First-principles data

isolated Re adatom on single-layer MoS2
functional: PBEsol
remark: the same calculation in r2SCAN+rVV10 missed its lab check on metal adatoms; the adatom is metastable, as it's lower once it enters or rearranges the surface
E_ad, free-atom reference (negative for exothermic adsorption): -2.829 eV

Au/Ru(0001) (single adatom, 1.5% biaxial tensile strain)
functional: r²SCAN+rVV10
remark: this method missed its lab check on metal adatoms; the program warned about an electronic state
E_ad, free-atom reference (negative for exothermic adsorption): -3.801 eV

a single Al adatom on Al(111) with Cr in a quarter of its top layer
functional: RPBE
remark: the same calculation in r2SCAN+rVV10 missed its lab check on metal adatoms; the added element's arrangement is assumed
E_ad, free-atom reference (negative for exothermic adsorption): -2.307 eV

one Pd adatom on Cl/Si(100)-(2×1) with Cl–Si–Si–Cl dimers
functional: PBEsol
remark: the same calculation in r2SCAN+rVV10 missed its lab check on metal adatoms; the adatom is metastable, as it's lower once it enters or rearranges the surface
E_ad, free-atom reference (negative for exothermic adsorption): -3.778 eV

one adsorbed V atom on an Ir(111) substrate
functional: PBEsol
remark: the same calculation in r2SCAN+rVV10 missed its lab check on metal adatoms
E_ad, free-atom reference (negative for exothermic adsorption): -6.076 eV

a single V adatom on monolayer 1T-HfS2
functional: r²SCAN+rVV10
remark: this method missed its lab check on metal adatoms; relaxed in another spin state, of nearly the same energy; may depend on the cell and k-mesh
E_ad, free-atom reference (negative for exothermic adsorption): -3.364 eV

single Al adatom on bare CoSi2(111), ending in a Si-Co-Si trilayer
functional: rev-vdW-DF2
remark: the same calculation in r2SCAN+rVV10 missed its lab check on metal adatoms
E_ad, free-atom reference (negative for exothermic adsorption): -4.044 eV

a single Al adatom on W(100)
functional: r²SCAN+rVV10
remark: this method missed its lab check on metal adatoms; the program warned about an electronic state; the slab's magnetism may be an artefact
E_ad, free-atom reference (negative for exothermic adsorption): -5.253 eV

W monomer on Os(0001)
functional: RPBE
remark: the same calculation in r2SCAN+rVV10 missed its lab check on metal adatoms
E_ad, free-atom reference (negative for exothermic adsorption): -6.492 eV

Pd monomer on Rh(100)
functional: RPBE
remark: the same calculation in r2SCAN+rVV10 missed its lab check on metal adatoms
E_ad, free-atom reference (negative for exothermic adsorption): -3.111 eV

a single Ag adatom on V(110)
functional: r²SCAN+rVV10
remark: this method missed its lab check on metal adatoms; the slab's magnetism may be an artefact
E_ad, free-atom reference (negative for exothermic adsorption): -3.258 eV

a single Pd adatom on monolayer MoTe2
functional: rev-vdW-DF2
remark: the same calculation in r2SCAN+rVV10 missed its lab check on metal adatoms
E_ad, free-atom reference (negative for exothermic adsorption): -2.521 eV

Sn monomer on Au(111)
functional: PBEsol
remark: the same calculation in r2SCAN+rVV10 missed its lab check on metal adatoms
E_ad, free-atom reference (negative for exothermic adsorption): -3.897 eV

single H adatom on monolayer h-BN
functional: PBEsol
remark: not checked against measurements
E_ad, free-atom reference (negative for exothermic adsorption): -0.121 eV

a single S adatom on Ni(100)
functional: r²SCAN+rVV10
remark: not checked against measurements
E_ad, free-atom reference (negative for exothermic adsorption): -6.178 eV

a single Fe adatom on bare GaN(10-10)
functional: PBEsol
remark: the same calculation in r2SCAN+rVV10 missed its lab check on metal adatoms; the adatom is metastable, as it's lower once it enters or rearranges the surface
E_ad, free-atom reference (negative for exothermic adsorption): -2.845 eV